Formula; Case; Functional; Remark; ν̃_harm [cm-1]
(101) surface of α-cristobalite SiO2 with 4.9 Q³ silanols/nm²; "band of the Si-O stretch of O bonded to Hf and Si (mixed with the O-C stretch of CH3 bonded to O; one mode per cell) at the reacting site after the step O-H* + Hf(OMe)4 → O-Hf(OMe)3* + MeOH, lateral cell size 1.6 nm²"; rev-vdW-DF2; "such values missed their lab check in r2SCAN+rVV10; the product may have lower forms"; 1012